Simulation summary

| compound | symmetry | case | functional | remark | result |
|---|---|---|---|---|---|
| NiAgCu6 | Pm | neutral B interstitial (B_i), 32-atom cell | r²SCAN | - | density of states within about 0.4 eV of the Fermi level 0.358 states/eV per atom |
| NbW3Se7Te | P3m1 | - | optB88-vdW | - | density of states within about 0.4 eV of the Fermi level 0.266 states/eV per atom |
| Ti2Ge | I4/mmm | - | TM | doubtful: it includes the strain energy of another functional's geometry | energy of formation -0.68 eV per atom |
| (1 0 0) Ba2InO3Br surface | P4/nmm | 4.2 Å film | N12-SX | - | calculated band gap 2.82 eV |
| SnTe2 | Pa-3 | (110) surface, 5.3 Å film | HSE | - | calculated band gap 1.41 eV |
| Cd2SiGePAs3 | P1 | - | r²SCAN | - | volume 23.9 Å³ per atom |
| LaFe5Al7 | C2 | Pb substituting for Al (Pb_Al) (next to 7 Al, 6 Fe and 1 La), 1 in 14 | r²SCAN | - | density of states within about 0.4 eV of the Fermi level 0.501 states/eV per atom; spin polarisation near the Fermi level -32.99 %; net spin moment of the cell 21.28 μB; largest spin moment on one atom 2.639 μB |
| Na2GeHfSe4 | P2/m | In substituting for Ge (In_Ge), 1 in 4 | MS-PBEl | - | calculated widest gap near the Fermi level 0.741 eV; calculated gap between filled and empty levels 0.000 eV |
| A15 Nb3Te | - | - | r2SCAN+D3(BJ)-ATM | - | density of states within about 0.4 eV of the Fermi level 0.474 states/eV per atom |
| InNiBi | F-43m | Pt substituting for Ni (Pt_Ni), 1 in 8 | GGA-PBEsol | - | density of states within about 0.4 eV of the Fermi level 0.456 states/eV per atom |
| (1 0 0) Sr2CoPtO6 surface | I4/m | 10.5 Å film | HISS | - | largest spin moment on one atom 2.637 μB |
| MgBe2Te3 | Cc | (010) surface, 6.3 Å film | PET-OMat-S+D3(BJ) (machine-learned potential) | - | surface energy 0.58 J/m² |
| HfSnTe4 | P3m1 | Bi substituting for Te (Bi_Te) (site 3 of 4), 1 in 16 | rev-vdW-DF2 | - | substitution energy 1.53 eV |
| β-PtAl | - | - | r²SCAN | - | bulk modulus 207 GPa |
| (11-20) K2Na2HgAs2 surface | R-3m | 8.0 Å film | HSE | - | calculated smallest direct gap 0.922 eV |
| Cs2GeF2BrCl3 | Fmm2 | - | HSE | - | density 3.384 g/cm³; mean distance to the nearest neighbour 2.452 Å; lattice constant a 10.48 Å; lattice constant b 10.39 Å; lattice constant c 10.15 Å; mean distance from Cl to its nearest neighbour 2.301 Å |
| (10-11) CaMg2P2O8 surface | P-3 | 3.8 Å film | HSE | - | calculated smallest direct gap 6.203 eV |
| TaSnSe4 | C2/m | - | MS-B86bl | doubtful: the average over energy may be far from the value at the Fermi level itself, and can even change the other way | density of states within about 0.4 eV of the Fermi level 0.326 states/eV per atom |
| Ba2Mg6Sn3 | P31m | Ca substituting for Mg (Ca_Mg) (7-fold site), 1 in 18 | MS2 | - | density of states within about 0.4 eV of the Fermi level 0.367 states/eV per atom |
| (11-20) CdInSbSe surface | R3m | 9.0 Å film | r²SCAN | - | ionization potential 5.32 eV |
| (10-10) La3IrNi2Zn3 surface | P-62m | 18.5 Å film | HSE | - | calculated band gap 0.00 eV |
| CuSn4 | Ccce | - | LDA | - | calculated band gap 0.00 eV |
| HfZr7Pt2Cu2 | Cm | - | MACE-MPA-0 (machine-learned potential) | - | bulk modulus 142 GPa |
| FeGa | R-3m | - | SevenNet-l3i5 (machine-learned potential) | - | energy of formation -0.17 eV per atom |
| Hf2CoAl8 | P4/mmm | Zr substituting for Hf (Zr_Hf), 1 in 8 | r²SCAN | - | density of states within about 0.4 eV of the Fermi level 0.354 states/eV per atom |
| Ti4C2AsSe | P-6m2 | neutral Ti monovacancy (V_Ti) (site 1 of 2), 32-atom cell, from the pure elements | PET-OMAD-S (machine-learned potential) | - | defect formation energy 4.38 eV |
| Na3VF6 | P21/c | Hg substituting for Na (7-fold site), 16.7% Hg | WC | - | net spin moment of the cell 3 μB; largest spin moment on one atom 1.155 μB |
| Lu2SnCl2 | P-3m1 | free-standing 2D crystal, 1 layer | r2SCAN+D3(BJ) | - | work function 3.45 eV |
| Cr2Ag2SbS6 | C2/m | - | r²SCAN | - | transverse speed of sound in a polycrystal 1.830 km/s; elastic Debye temperature 217.1 K |
| (1 0 0) TiMn2Ga5 surface | I4/mmm | 7.6 Å film | r²SCAN | - | density of states within about 0.2 eV of the Fermi level 0.509 states/eV per atom; spin polarisation near the Fermi level -4.02 %; largest spin moment on one atom 4.128 μB |
| Lu2Si2O7 | P21/m | P substituting for O (site 5 of 5), 1 in 28 | GGA-PBEsol | - | substitution energy 7.48 eV |
| Ta2RuCo3 | P6_3/mmc | neutral Co monovacancy (V_Co), 36-atom cell | GGA-PBEsol | - | mean outward shift of the defect site's first shell of neighbours -0.093 Å; largest shift of a host atom 0.145 Å |